According to RPA@r²SCAN, SrSiSO₂ (P4/mmm, tetragonal) (remark: doubtful: the cell and its end members may not have kept one structure) has a ΔH_mix relative to SrSiO₃ (Pm3̄m) and SrSiS₃ (Pm3̄m) of 365.8 meV per atom.